crystal & symmetry & system & functional & remark & result & measured \\
\hline
Sc$_{3}$C$_{2}$ & P-3m1, trigonal & P = 5 GPa & r2SCAN+rVV10 & - & cell volume per atom 15 Å^3/atom & - \\
Cu2CdSnS2Se2 & Fmm2 & - & hybrid DFT (HSE06) & - & calculated E$_{g}$ 0.9 eV & - \\
ZnNiNa$_{2}$O$_{4}$ & P2/m, monoclinic & +2.4% uniaxial deformation along [100] & hybrid DFT (HSE06) & - & cell volume per atom 10 Å^3/atom & - \\
hcp cobalt metal & - & -2% uniaxial deformation along [1-100] & mBEEF & doubtful: this method may have relaxed the cell to another structure than the given one & density of states within about 0.2 eV of the Fermi energy 0.910 states/eV per atom; ⟨v$_{F}$⟩ 4.758 10⁵ m/s; spin polarisation in the vicinity of the Fermi level -69.46 %; largest local spin magnetic moment μ$_{spin}$ 1.976 μ_B; strain energy E$_{s}$ -83.20 meV atom⁻¹; σ (uniaxial, tension positive) 13.15 GPa & unstrained Co (P63/mmc): ordered moment 1.72 μB (for Co, 0 K, neutron diffraction) \\
ordered ZnSi$_{0.5}$Ge$_{0.5}$N$_{2}$ & Pc, monoclinic & - & r2SCAN+D3(BJ)-ATM & - & average electron effective mass 0.27 m_0 & - \\
MnRbSe$_{2}$ & I-4m2, tetragonal & - & PET-OMat-S (machine-learned potential) & - & wavenumber of the lowest-lying optical phonon at the Brillouin zone centre (negative if imaginary) 67.43 cm^-1 & - \\
Al2B4N3P3 & C222 & - & hybrid DFT (HSE06) & - & calculated E$_{g}$^dir 1.378 eV & - \\
NiSn & P63/mmc & -0.75% uniaxial strain along [0001] & WC & - & wavenumber of the lowest-lying optical phonon at the Brillouin zone centre (negative if imaginary) 145.7 cm^-1 & - \\
Si$_{4}$GeC$_{3}$ & P-43m, cubic & +0.8% (001) biaxial strain & hybrid DFT (HSE06) & - & strain energy E$_{s}$ 1.652 meV atom⁻¹; average in-plane stress (tensile positive) 2.616 GPa & - \\
Sr4SeTe3 & Cmmm & - & DFT-LDA & - & formation enthalpy -1.8 eV per atom & - \\
Sc3PtNi2 & P4/mmm & - & DFT (r2SCAN) & - & bulk resistivity × MFP, c direction 8.136 10⁻¹⁶ Ω m² & - \\
ordered Hf$_{3}$Mo$_{0.5}$W$_{0.5}$Co$_{2}$ & I4/mmm, tetragonal & at the lattice parameters of Al$_{6}$MoWCo$_{4}$ & DFT (r2SCAN) & - & mean nearest-neighbour distance 2.524 Å; Hf-site bond distance averaged over the first neighbor shell 2.502 Å & - \\
Zn$_{3}$BeSe$_{4}$ & R3m, rhombohedral & - & HISS+SOC & - & cell volume per atom 21 Å^3/atom & - \\
ordered Si$_{0.5}$Sn$_{0.25}$Ge$_{0.25}$ & Cc, monoclinic & -2% uniaxial deformation along [001] & DFT (PBEsol) & - & calculated E$_{g}$ 0.2 eV & - \\
In$_{4}$HgAs$_{4}$Se & R3m, rhombohedral & - & r2SCAN+D3(BJ)-ATM & doubtful: it includes the strain energy of another functional's geometry & formation enthalpy -0.4 eV per atom & - \\
ZnMoV$_{2}$ & P4/nmm, tetragonal & - & DFT (r2SCAN) & - & formation enthalpy 0.0 eV per atom & - \\
dimagnesium silicate & P-3m1, trigonal & +3.6% uniaxial deformation along [11-20] & DFT (PBEsol) & - & wavenumber of the lowest-lying optical phonon at the Brillouin zone centre (negative if imaginary) 143.6 cm^-1; one-third of the trace of the high-frequency dielectric tensor 2.889; n$_{∞}$ (orientational average) 1.700 & unstrained Mg2SiO4 (olivine): refractive index 1.651 (at 589 nm, mean index) \\
Al$_{2}$GaAs$_{2}$Sb & Imm2, orthorhombic & +3.6% (010) biaxial strain & DFT-LDA & - & cell volume per atom 25 Å^3/atom & - \\
ordered CdS$_{0.75}$Te$_{0.25}$ & Amm2, orthorhombic & - & DFT (PBEsol) & - & wavenumber of the lowest-lying optical phonon at the Brillouin zone centre (negative if imaginary) 27.50 cm^-1 & - \\
ordered In$_{0.5}$Ga$_{0.5}$P$_{0.5}$As$_{0.5}$ & R3m, rhombohedral & -4.5% (0001) biaxial strain & hybrid DFT (HSE06) & - & calculated E$_{g}$ 0.8 eV & - \\
SnAu$_{2}$Ag$_{2}$ & Cm, monoclinic & - & DFT (PBEsol) & - & compression modulus 120 GPa & - \\
PbSnGe$_{2}$Si$_{8}$ & P1, triclinic & +2.4% (010) biaxial strain & hybrid DFT (HSE06) & - & cell volume per atom 24 Å^3/atom & - \\
Sc4PSb3 & Cmmm & - & hybrid DFT (HSE06) & - & density of states within about 0.2 eV of the Fermi energy 0.114 states/eV per atom & - \\
ordered Ga$_{0.5}$Al$_{0.5}$P$_{0.25}$As$_{0.75}$ & Amm2, orthorhombic & - & TASK & - & calculated E$_{g}$^dir 2.022 eV & - \\